First-principles data

Crystal; Symmetry; Case; Method; Remark; Result
Sr2NbTiO6; I4/m, tetragonal; -; r2SCAN meta-GGA; -; density of states within about 0.2 eV of the Fermi level 0.219 states/eV per atom
TiMoN2; P4/mmm, tetragonal; -; GGA-PBEsol; without LO-TO splitting; top optical phonon 524 cm-1
NaMgNdHg; F-43m, cubic; ε_[001] = +1%, uniaxial; GGA-PBE; not the ground state; "density of states within about 0.2 eV of the Fermi level 4.746 states/eV per atom; mean Fermi velocity 0.647 10⁵ m/s; spin polarisation near the Fermi level 79.20 %; largest spin moment on one atom 3.482 μB"
Mg3Zn5O8; Pm, monoclinic; -; GGA-PBE; -; "shortest distance from O to its first shell of neighbours 1.981 Å; longest distance from O to its first shell of neighbours 2.022 Å"